{"compound": "TiCl4 + HN(CH3)2 → Ti(N(CH3)2)Cl3 + HCl (protonolysis, gas phase)", "method": "PW6B95-D3(BJ)//ωB97X-D3(BJ)", "remark": "the same calculation in ωB97M-V missed its lab check on transition metals' reaction enthalpies", "reaction enthalpy at 298 K [kJ/mol]": 28.7}
{"compound": "gas-phase protolysis Ir(C2H4)2Cp + HCOOH → Ir(C2H4)2(HCOO) + CpH", "method": "ωB97M-V//ωB97X-D3(BJ)", "remark": "this method missed its lab check on transition metals' reaction enthalpies", "reaction enthalpy at 298 K [kJ/mol]": 101.4, "Gibbs energy of reaction at 100 °C and 1 bar [kJ/mol]": 98.9, "Gibbs energy of reaction at 200 °C and 1 bar [kJ/mol]": 98.0, "Gibbs energy of reaction at 300 °C and 1 bar [kJ/mol]": 97.1, "Gibbs energy of reaction at 400 °C and 1 bar [kJ/mol]": 96.2}
{"compound": "the gas-phase reaction HfCpCl3 + Si(NH2)4 → Hf(NH2)CpCl2 + SiCl(NH2)3", "system": "second reactant: a molecular model of an amino group; surface modeled: silicon nitride", "method": "PBE0-D3(BJ)//ωB97X-D3(BJ)", "remark": "not checked against measurements; the pair has a much lower bound form, so the molecule may stay on the site instead", "reaction enthalpy at 298 K [kJ/mol]": 42.5}
{"compound": "the gas-phase reaction Ga(iBu)Cl2 → GaHCl2 + Me2C=CH2", "method": "ωB97M(2)//PBE0-D3(BJ)", "remark": "not checked against measurements", "reaction enthalpy at 298 K [kJ/mol]": 111.8}
{"compound": "gas-phase reaction CH3CH(OH)CH2NCH2 → CH3CH(CH2)OH + CH2N", "method": "ωB97M(2)//PBE0-D3(BJ)", "remark": "not checked against measurements", "reaction enthalpy at 298 K [kJ/mol]": 323.7}
{"compound": "ligand-exchange pathway from TiCl4 + Al(CH3)3 to Ti(CH3)Cl3 + Al(CH3)2Cl in the gas phase", "method": "ωB97M-V//ωB97X-D3(BJ)", "remark": "not checked against measurements", "reaction enthalpy at 298 K [kJ/mol]": -26.0, "Gibbs energy of reaction at 100 °C and 1 bar [kJ/mol]": -33.2, "Gibbs energy of reaction at 200 °C and 1 bar [kJ/mol]": -35.5, "Gibbs energy of reaction at 300 °C and 1 bar [kJ/mol]": -38.0, "Gibbs energy of reaction at 400 °C and 1 bar [kJ/mol]": -40.6}
{"compound": "gas-phase reaction GaCl2(NEtMe) → GaHCl2 + MeN=CHMe", "method": "ωB97M-V//PBE0-D3(BJ)", "remark": "not checked against measurements", "reaction enthalpy at 298 K [kJ/mol]": 108.4, "Gibbs energy of reaction at 298 K and 1 bar [kJ/mol]": 59, "Gibbs energy of reaction at 500 K and 1 bar [kJ/mol]": 24, "Gibbs energy of reaction at 700 K and 1 bar [kJ/mol]": -12}
{"compound": "gas-phase reaction AlH2(iPr-amd) → AlH2 + iPr-amd", "system": "iPr-amd: N,N'-diisopropylacetamidinate", "method": "r2SCAN+rVV10//PBE0-D3(BJ)", "remark": "not checked against measurements", "reaction enthalpy at 298 K [kJ/mol]": 487.9}
{"compound": "gas-phase reaction Si(NiPr2)(OMe)3 → SiH(OMe)3 + iPrN=CMe2", "method": "ωB97M(2)//PBE0-D3(BJ)", "remark": "not checked against measurements", "reaction enthalpy at 298 K [kJ/mol]": 139.0}
{"compound": "gas-phase reaction Ru(allyl)2(CO)2 + NH3 → Ru(allyl)(NH2)(CO)2 + propene", "method": "PBE0-D3(BJ)", "remark": "not checked against measurements", "reaction enthalpy at 298 K [kJ/mol]": 86.9, "reaction entropy at 298 K and 1 bar [J/(mol K)]": 48}
{"compound": "gas-phase reaction CH3C(O)NCH2 → CH3CO + CH2N", "method": "optB88-vdW//PBE0-D3(BJ)", "remark": "not checked against measurements", "reaction enthalpy at 298 K [kJ/mol]": 295.5}
{"compound": "GeCl3 + SiCl4 abstraction channel of the gas-phase GeCl4 + SiCl3 reaction", "method": "ωB97M-V//ωB97X-D3(BJ)", "reaction enthalpy at 298 K [kJ/mol]": -83.4, "Gibbs energy of reaction at 100 °C and 1 bar [kJ/mol]": -83.0, "Gibbs energy of reaction at 200 °C and 1 bar [kJ/mol]": -82.9, "Gibbs energy of reaction at 300 °C and 1 bar [kJ/mol]": -82.8, "Gibbs energy of reaction at 400 °C and 1 bar [kJ/mol]": -82.7}
{"compound": "gas-phase reaction Cu(hfac)(vtms) + NH3 → Cu(NH2)(vtms) + Hhfac", "system": "hfac: hexafluoroacetylacetonato, vtms: vinyltrimethylsilane", "method": "r2SCAN-D4//PBE0-D3(BJ)", "remark": "not checked against measurements", "reaction enthalpy at 298 K [kJ/mol]": 148.1}
{"compound": "gas-phase abstraction Mo(N(CH3)2)4 + H → Mo(CH3NCH2)(N(CH3)2)3 + H2", "method": "PBE0-D3(BJ)//ωB97X-D3(BJ)", "remark": "the same calculation in ωB97M-V missed its lab check on transition metals' reaction enthalpies", "reaction enthalpy at 298 K [kJ/mol]": -133.9}
{"compound": "the gas-phase abstraction Cu(iPr-amd) + CH3 → Cu(CH3CH(CH3)NC(CH2)NCH(CH3)CH3) + CH4", "system": "iPr-amd: N,N'-diisopropylacetamidinate", "method": "PW6B95-D3(BJ)//ωB97X-D3(BJ)", "remark": "the same calculation in ωB97M-V missed its lab check on transition metals' reaction enthalpies", "reaction enthalpy at 298 K [kJ/mol]": -41.5}
{"compound": "gas-phase reaction Si(CH3)3(OCH3) + Si(NH2)(OSiH3)3 → Si(CH3)3(NHSi(OSiH3)3) + CH3OH", "system": "second reactant: a molecular model of an amino group on oxide; surface modeled: silicon oxynitride", "method": "r2SCAN-D4//ωB97X-D3(BJ)", "remark": "not checked against measurements", "reaction enthalpy at 298 K [kJ/mol]": 31.6}